Task: estimate the PBE0@PBE result for a nitrogen substitutional on oxygen (NO) (4-fold site) in O4SiSn in Cmmm, no. 65 (on 1 of 16 sublattice sites).
Answer: calculated widest gap near the Fermi level 3.961 eV, calculated gap between filled and empty levels 3.961 eV, net spin moment of the cell 1 μB and largest spin moment on one atom 0.308 μB

Q: What does HSE06@PBE give for an ultrathin sheet of SSb2Te2 in R3m, no. 160 (layer number N = 1)?
A: The calculated smallest direct gap is 1.222 eV.

Task: estimate the LDA result for a neutral Al-on-Nb antisite in AlNbCo6 in P4/mmm (32-atom cell, from the pure elements).
Answer: formation energy 0.39 eV

Q: What does GGA-PBE give for a (001) thin film of nickel germanide (around 12 Å in thickness)?
A: The density of states within about 0.2 eV of the Fermi level is 0.458 states/eV per atom.

Task: estimate the GGA-PBE result for CuLiPb(11-20) in P6_3/mmc, no. 194 (9.3 Å thick film).
Answer: work function 4.13 eV

Q: What does GLLB-SC give for an ultrathin sheet of Mo4S6SeTe?
A: The electron effective mass is 0.59 m_e.

Task: estimate the LDA result for an indium substitutional on cadmium (InCd) (site 1 of 2) in CdMgO4Zn2 in Pm, no. 6 (on 1 of 4 sublattice sites).
Answer: substitution energy -0.66 eV

Q: What does GGA-PBE give for an indium substitutional on gallium (InGa) in CuAu-ordered AsGa2Sb (on 1 of 16 sublattice sites)?
A: The lattice constant a is 4.250 Å, the lattice constant c is 6.022 Å, the mean distance from the doped site to its 4 nearest neighbours is 2.735 Å and the change in volume per atom is 1.357 %.

Q: What does WC give for Co2FeLa4MnSi4 in I-42m, no. 121 (remark: doubtful: it includes the strain energy of another functional's geometry)?
A: The energy of mixing from La2MnCoSi2 and La2FeCoSi2 in the P-4m2 structure is -1.259 meV/atom.

Task: estimate the PET-MAD-S 1.6 (machine-learned potential) result for a neutral lead-site vacancy (VPb) in PbSe2SnTe in R3m, no. 160 (35-atom host supercell, chemical potentials taken from the elemental phases) (remark: doubtful: it includes the strain energy of another functional's geometry).
Answer: formation energy 2.38 eV

Q: What does PBEsol+D3(BJ) give for rock-salt barium sulfide(110) in Fm-3m, no. 225 (9.1 Å thick film)?
A: The surface energy is 0.94 J/m2.

Task: estimate the GGA-PBEsol result for the (100) surface of Mn2Al5 in P4/mbm (4.4 Å film).
Answer: density of states within about 0.2 eV of the Fermi level 0.768 states/eV per atom, spin polarisation near the Fermi level -18.98 % and largest spin moment on one atom 2.705 μB

Task: estimate the LDA+U result for a molybdenum substitutional on tantalum (MoTa) in Ba4O9Ta2 in P6_3/m, no. 176 (on 1 of 4 sublattice sites).
Answer: net spin moment of the cell 0.998 μB and largest spin moment on one atom 0.777 μB

Q: What does r²SCAN give for SbTeTh(100) in P4/nmm, no. 129 (4.4 Å thick film)?
A: The mean distance to the nearest neighbour is 3.176 Å, the distance between the film's outermost nuclei is 3.506 Å and the shortest distance between two atoms is 3.148 Å.

Task: estimate the optB88-vdW result for B2 nickel monoaluminide(110) in Pm-3m, no. 221 (4.1 Å thick film).
Answer: density of states within about 0.2 eV of the Fermi level 0.768 states/eV per atom

Task: estimate the GGA-PBE result for a neutral potassium-site vacancy (VK) in Cl3K2Na in P-3m1, no. 164 (24-atom host supercell).
Answer: mean outward shift of the defect site's first shell of neighbours 0.108 Å and largest shift of a host atom 0.115 Å